First-principles data

ordered Cs0.5Rb0.5Br (#166) | DFT (r2SCAN) | D_calc: 3.480 g cm⁻³ | average nearest-neighbor distance: 3.525 Å | cell parameter a: 5.024 Å | lattice parameter c: 24.77 Å | mean bond length between the Rb site and its 6 nearest neighbours: 3.489 Å
TiNiGa (#107) | DFT (r2SCAN) | D_calc: 7.205 g cm⁻³ | average nearest-neighbor distance: 2.521 Å | cell parameter a: 2.897 Å | lattice parameter c: 9.680 Å | mean bond length between the Ti site and its 14 nearest neighbours: 2.803 Å